bixbyite diindium trioxide (Ia-3), nearest-neighbor Mg_In–V_O pair, charge +1, on the In site with 6 O at 2.13 to 2.23 Å, atom: In with 5 O at 2.09 to 2.15 Å, 2.4 Å from the defect by r2SCAN => ground-state q_Bader(In) 1.86 e, Bader charge difference Δq of In (defective minus pristine crystal) -0.08 e